Computed values

According to transition-state theory on rev-vdW-DF2//r2SCAN+rVV10, the reaction MoCl5 → MoCl4* + Cl* at a full inhibitor layer of hexanethiol (bound by HexSH → C6H13* + S* + ½ H2; 2.6 per nm²) on Mo (110), bare (1.54 nm² cell, gas at 10 Pa) (remark: not checked against measurements; an upper limit; the inhibitors move aside, over an unknown barrier; with estimated vibrations) has a log10 of the reaction probability at 400 °C of 0.0.
At the transition-state theory with Eckart tunneling on ωB97M-V//ωB97X-D3(BJ) level, the gas-phase oxidative addition MoCp2 + NH3 → MoH(NH2)Cp2 (remark: this method missed its lab check on rates; needs a change of spin, so may be far slower; may be far slower at low pressure) shows a log10 of the singlet-channel reaction efficiency k/k<sub>coll</sub> at 100 °C in the high-pressure limit of -16.2, a log10 of the singlet-channel reaction efficiency k/k<sub>coll</sub> at 200 °C in the high-pressure limit of -13.9, a log10 of the singlet-channel reaction efficiency k/k<sub>coll</sub> at 300 °C in the high-pressure limit of -12.4 and a log10 of the singlet-channel reaction efficiency k/k<sub>coll</sub> at 400 °C in the high-pressure limit of -11.2.
According to transition-state theory with Eckart tunneling on ωB97M-V//ωB97X-D3(BJ), the gas-phase silylation Ir(Me-amd)(CO)2 + SiH4 → Ir(SiH3)(CO)2 + HMe-amd (HMe-amd: N,N'-dimethylacetamidine, Me-amd: N,N'-dimethylacetamidinate) (remark: not checked against measurements) has a log₁₀ reaction probability per collision (100 °C, high-pressure limit) of -13.9, a log₁₀ reaction probability per collision (200 °C, high-pressure limit) of -11.6, a log₁₀ reaction probability per collision (300 °C, high-pressure limit) of -10.3 and a log₁₀ reaction probability per collision (400 °C, high-pressure limit) of -9.4.
According to transition-state theory with Eckart tunneling on ωB97M-V//ωB97X-D3(BJ), the metathesis reaction Si(CH<sub>3</sub>)<sub>4</sub> + AlH<sub>3</sub> → SiH(CH<sub>3</sub>)<sub>3</sub> + AlH<sub>2</sub>(CH<sub>3</sub>) in the gas phase (remark: not checked against measurements) has a log₁₀ reaction probability per collision (100 °C, high-pressure limit) of -17.3, a log₁₀ reaction probability per collision (200 °C, high-pressure limit) of -14.6, a log₁₀ reaction probability per collision (300 °C, high-pressure limit) of -12.8 and a log₁₀ reaction probability per collision (400 °C, high-pressure limit) of -11.6.
At the transition-state theory on rev-vdW-DF2//r2SCAN+rVV10 level, the reaction MoO2Br2 → MoO2Br* + Br* on Ru (0001), bare (1.01 nm² cell, gas at 10 Pa) (remark: this method missed its lab check on sticking probabilities; an upper limit; no saddle was found) shows a log10 of the reaction probability at 250 °C of 0.0.
According to transition-state theory on rev-vdW-DF2//r2SCAN+rVV10, the reaction MoO2Cl2 → MoO2Cl* + Cl* at a full inhibitor layer of trimethoxy(propyl)silane (bound by Si(nPr)(OMe)3 → SiC5H13O2* + CH3O*; 1.3 per nm²), less one molecule per cell, on clean (001) surface of C54-TiSi<sub>2</sub> (1.57 nm² cell, gas at 10 Pa) (remark: not checked against measurements; an upper limit; the inhibitors move aside, over an unknown barrier; the slab has a lower form; with estimated vibrations) has a log10 of the reaction probability at 400 °C of 0.0.
According to transition-state theory on rev-vdW-DF2//r2SCAN+rVV10, the reaction Mo(PhEt)2 → C16H19Mo* + H* (by C-H scission, on the surface's metal atoms; Mo(PhEt)2 = bis(ethylbenzene)molybdenum) at a full inhibitor layer of pyridine (bound by pyridine → C5H4N* + ½ H2; 4.5 per nm²), less one molecule per cell, on clean TiN(100) surface (1.78 nm² cell, gas at 10 Pa) (remark: not checked against measurements; a structure isn't fully relaxed; an unconfirmed saddle; with estimated vibrations) has a log10 of the reaction probability at 250 °C of -20.1.
According to transition-state theory with Eckart tunneling on ωB97M-V//ωB97X-D3(BJ), the gas-phase reaction HfCpCl3 + SiH(OSiH3)3 → Hf(Si(OSiH3)3)CpCl2 + HCl (second reactant: a molecular model of a hydride; surface modeled: silica) (remark: not checked against measurements; another of the model's groups binds in the highest saddle, which may lie too low) has a log₁₀ reaction probability per collision (100 °C, high-pressure limit) of -36.5, a log₁₀ reaction probability per collision (200 °C, high-pressure limit) of -30.4, a log₁₀ reaction probability per collision (300 °C, high-pressure limit) of -26.3 and a log₁₀ reaction probability per collision (400 °C, high-pressure limit) of -23.4.